Simulation summary

According to DFT (r2SCAN), the (210) surface of Nb3Al2C (P4132) has a surface energy of 2.6 J/m2.
According to r²SCAN+rVV10, LiLa3Ga10 (Pmmm, #47) has a formation energy from the elements of -0.6 eV/atom.
According to DFT (r2SCAN), the (001) surface of ZrNbCu (P4/nmm) has a meta-GGA (r2SCAN) adsorption energy for *H of -0.73 eV, a r²SCAN adsorption energy of OH of -1.381 eV and an atomic hydrogen adsorption energy minus OH adsorption energy from the r²SCAN meta-GGA of 0.65 eV.
At the DFT (r2SCAN) level, Ca2Pt8Si (Amm2) shows a D_calc of 13.88 g/cm3, a signed distance to the hull of all other phases (positive above) of 31 meV/atom, an E_coh of 5.70 eV/atom and a density of states at the Fermi energy of 0.43 per eV per atom.
According to DFT (r2SCAN), Sr2La2O5 (R-3m, #166) has an atomic volume of 17 Å3/atom.
At the DFT (r2SCAN) level, Ta6Nb5Rh (Immm) shows a formation energy from the elements of -0.1 eV/atom.
According to DFT (r2SCAN), a (10-11) slab of kappa-phase Zr9Mo4B has a surface energy of 2.1 J/m2.
According to G₀W₀@r²SCAN, CaTeO3 (P2_1, #4) (start: r²SCAN) has a minimum direct G0W0 band gap (r2SCAN starting point) of 5.55 eV and an energy of the minimum direct gap above Eg in r²SCAN-based G₀W₀ of 0.00 eV.
According to r²SCAN+U, CaMo2O4 (Pnma, #62) has a total magnetic moment per atom of 0.0 μ_B/atom.
At the r²SCAN+rVV10 level, TiPt2Cu (I4/mmm, #139) shows a total magnetic moment per atom of 0.0 μ_B/atom.
At the DFT (r2SCAN) level, Ti12ON2 (P312, #149) shows a computed Eg of 0.0 eV.
According to r²SCAN+rVV10, huntite-type TmAl3(BO3)4 has a formation energy from the elements of -3.1 eV/atom.
According to r²SCAN+rVV10, Na2Mg(CO3)2 (R-3, #148) has a formation energy from the elements of -2.1 eV/atom.
According to r²SCAN+rVV10, MgTiPt2 (P4/mmm) has a formation energy from the elements of -1.0 eV/atom.
According to DFT (r2SCAN), a neutral Zn vacancy defect (Vac_Zn) in ordered Cd0.125Zn0.875Se (F-43m, #216) has a vacancy-induced change in total magnetic moment of 0.83 Bohr magnetons.
According to DFT (r2SCAN), YPdAg (Pnma) has an atomic volume of 21 Å3/atom.